Calculated properties

Compound & Symmetry & Method & Remark & Result \\
\hline
triclinic C$_5$H$_{10}$N$_{10}$S$_2$ & #2 & r2SCAN+D3(BJ) & doubtful: two programs disagree under rVV10 & hole effective mass (harmonic mean over directions) 7.778 m_e \\
tetragonal PuAsTe & #129 & PBEsol & - & magnetization M 1.6 μB per atom \\
rhombohedral Sc$_3$CrHf$_3$N$_8$ & #166 & MACE-MPA-0 (machine-learned potential) & - & elastic constant C$_{44}$ 136.1 GPa; Hill-averaged Poisson ratio 0.226; polycrystalline longitudinal sound velocity 7.004 km/s; polycrystalline transverse sound velocity 4.168 km/s; Debye temperature from elastic wave velocities 604.9 K \\
monoclinic Ni$_3$AgSn$_2$Sb & #8 & r2SCAN & - & a-axis length 12.11 angstrom; lattice parameter b 4.130 angstrom; cell parameter along the c axis 5.041 angstrom; D$_{calc}$ 8.833 g cm⁻³; mean nearest-neighbour distance 2.539 angstrom; β (conventional cell) 106.4 deg \\